Heusler ScNi2Al
functional: r²SCAN
r2SCAN square-wire resistivity ρ (w = 8 nm, T = 300 K, any SOC correction included): 18.0 micro-ohm cm
electron transport relaxation time τtr at 300 K (Drude model, r2SCAN, incl. any SOC correction): 12.5 fs
electrical resistivity due to phonon scattering at 77 K in the Ziman approximation, using r2SCAN with any correction for spin-orbit interaction: 2.29 micro-ohm cm
bare plasma frequency from the r2SCAN functional, after any correction for spin-orbit effects: 5.41 eV
phonon-limited TCR at 300 K (r2SCAN, including any SOC correction): 0.358 % per K
r2SCAN electrical resistivity anisotropy ratio (max/min, including any SOC correction): 1.00